First-principles data

When a neutral Ge-on-Sn antisite in SnGeSe3 (P21/c) (40-atom cell) is calculated with DSH, the calculated widest gap near the Fermi level is 1.709 eV and the calculated gap between filled and empty levels is 1.709 eV.